Q: What does r²SCAN+rVV10 with HSE06 band edges give for a S-on-F antisite (S_F) in BiSrS2F [P4/nmm, #129] (remark: By its imaginary polar vibration the perfect crystal would distort at 0 K, and these numbers are for the undistorted form)?
A: The PL band width W(300 K) for hole capture by the -1 state is 0.42 eV.

Task: estimate the r²SCAN with HSE06 band edges result for Te on the Sb site (Te_Sb) in schafarzikite-type zinc antimonite (remark: further charges may be stable).
Answer: PL band width W(300 K) for hole capture by the -1 state 0.57 eV

Task: estimate the r²SCAN with HSE06 band edges result for a missing Nd atom (v_Nd) in double perovskite TaNdSr2O6.
Answer: emission FWHM at 300 K for electron capture in charge state -2 0.70 eV

Task: estimate the DD-RSH-CAM result for vanadium on the Ta site in B-tantalum pentoxide.
Answer: PL band width W(300 K) for hole capture by the -2 state 0.83 eV